Simulation summary

SrMg2AsBi (P3m1) by PET-MAD-S 1.6 (machine-learned potential) → formation enthalpy -0.9 eV per atom
Sr₂CdBiSb (Cmc2₁) by hybrid DFT (HSE06) → formation enthalpy -0.9 eV per atom
MoNi₂Ga (P4/mmm) by hybrid DFT (HSE06) → formation enthalpy -0.1 eV per atom
BaAg2GeS4 (I222) by PET-OMat-S (machine-learned potential) → formation enthalpy -0.8 eV per atom
KAuC2 (P4/mmm) by DFT (r2SCAN) → formation enthalpy 0.1 eV per atom
KNaTeCl₆ (P312) by DFT (r2SCAN) → formation enthalpy -1.4 eV per atom
ordered BeSe₀.₇₅S₀.₂₅ (Amm2) by AM05 (remark: doubtful: it includes the strain energy of another functional's geometry) → formation enthalpy -0.8 eV per atom
RuCoGa₂ (P4/mmm) by hybrid DFT (HSE06) → formation enthalpy -0.3 eV per atom
zircon-type ScVO₄ (I4₁/amd) by DFT (LDA) (remark: doubtful: it includes the strain energy of another functional's geometry) → formation enthalpy -3.2 eV per atom
ordered W₀.₇₅Mo₀.₂₅ (Pm3̄n) by MS-B86bl → formation enthalpy 0.1 eV per atom
ordered Sc₀.₅Ga₀.₂₅Al₀.₂₅N (P2/m) by DFT-PBEsol → formation enthalpy -1.4 eV per atom
LaAlPAs (R3m) by DFT (r2SCAN) → formation enthalpy -0.9 eV per atom